## 4H-silicon carbide, Rh on the C site (RhC), 4H polytype, quasi-cubic (k) C site, charge +1, no free-carrier scattering, averaged over directions
PBEsol (partly with r²SCAN force constants) + T-matrix and Boltzmann transport results
remark: the same calculation in r2SCAN missed its lab check on dopants that give free carriers; the defect's scattering is probably a little low; from a small supercell, whose images affect the defect strongly
n_defect for a 10% reduction in κ_L at 300 K: 1e+18 cm⁻³
n_defect for a 50% reduction in κ_L at 300 K: 2.7e+19 cm⁻³